First-principles data

outward diffusion of N at the Al-terminated Al3Ti(110) surface, 1.4 N atoms/nm², from its most stable site up to 2.15 Å deep to that on the surface
functional: RPBE + harmonic transition-state theory on rescaled rev-vdW-DF2 geometries and vibrations
remark: not checked against measurements
log₁₀ k (T = 200 °C, k in s⁻¹): 2.9
log₁₀ k (T = 300 °C, k in s⁻¹): 4.6
log₁₀ k (T = 400 °C, k in s⁻¹): 5.8

a-CaMgSi₂O₆, reaction Ca-O + NH3 → Ca-NH2 + H-O of one molecule with one Ca-O bond, attack at Ca in 7-fold O coordination, breaking a typical 2.41 Å bond to O, which has 1 Si and 3 Ca nearest neighbors and bond angles of 98°, 101° and 161° with that bond
functional: transition-state theory on r²SCAN+rVV10
remark: not checked against measurements; a learned potential made the glass; other bonds change too; the search is unsure in glasses with a metal; the attacked bond doesn't fully break; no tunnelling or back reaction
log₁₀ of the elementary-step rate constant in s⁻¹ once the molecule has reached the bond, at 400 °C: 2.8
log₁₀ of the elementary-step rate constant in s⁻¹ once the molecule has reached the bond, at 900 °C: 7.3

outward diffusion of O at the Cu(111) surface, the most weakly bound atom of an adsorbed layer of 5.9 O atoms/nm² (3 per cell), with the others left on the surface, from its most stable site 2.15 to 4.3 Å deep to that up to 2.15 Å deep
functional: r²SCAN+rVV10 + harmonic transition-state theory on rescaled rev-vdW-DF2 geometries and vibrations
remark: not checked against measurements; metastable, as a structure with another adatom moved lies lower; a lower minimum on the inner side makes the barrier from there higher; the saddle leads to a state with another adatom moved
log₁₀ k (T = 200 °C, k in s⁻¹): 6.2
log₁₀ k (T = 300 °C, k in s⁻¹): 7.4
log₁₀ k (T = 400 °C, k in s⁻¹): 8.1

amorphous HfSiO4, reaction Hf-O + H2S → Hf-SH + H-O of one molecule with one Hf-O bond, at one 1.97 Å bond picked for a low product, with the attacked Hf bonded to 6 O, and the leaving O to 2 Hf at an angle of 107° to the bond
functional: transition-state theory on r²SCAN+rVV10
remark: not checked against measurements; a learned potential made the glass; other bonds change too; the search is unsure in glasses with a metal; includes the molecule's move from another atom, where it may react more easily; the attacked bond doesn't fully break; no tunnelling or back reaction
log₁₀ of the elementary-step rate constant in s⁻¹ once the molecule has reached the bond, at 400 °C: 6.6
log₁₀ of the elementary-step rate constant in s⁻¹ once the molecule has reached the bond, at 900 °C: 9.4